DFT results

* a (001) superlattice of perovskite SrTiO3 and BaZrO3, 3 and 1 cation planes in turn, stress-free: r2SCAN+rVV10 (remark: not checked against measurements) energy with respect to 0.75 SrTiO3 + 0.25 BaZrO3 in their perovskite phases 117.9 meV per formula unit